First-principles data

With r2SCAN+rVV10, we obtain for a surface Ti atom (bonded to H and 8 Si, and to C and Si of the adsorbate; level with the adsorbate-free surface's top heavy atom) beside reacted SiMe3(OMe) (split into C3H9Si (on Si and Ti) and CH3O (on Ti)) on clean C54-TiSi2(001) (coverage 0.64 per nm²) (remark: the thin slab distorts; the surface is metastable, as it has a lower form; other products may be lower) a bond length Ti-H of 2.13 Å, a shortest bond length Ti-Si of 2.55 Å, a longest bond length Ti-Si of 2.90 Å, a bond length Ti-C (to the adsorbate) of 2.59 Å and a bond length Ti-Si (to the adsorbate) of 2.90 Å.